Computed values

Q: What does PBE0-D3(BJ)//ωB97X-D3(BJ) give for the gas-phase ion-pair formation e⁻ + C5F10O → (CF3)2CFC(O)CF2⁺ + F⁻ + e⁻ (parent molecule: perfluoro(3-methyl-2-butanone)) (remark: not checked against measurements)?
A: The thermochemical reaction threshold ΔE(0 K) is 10.76 eV.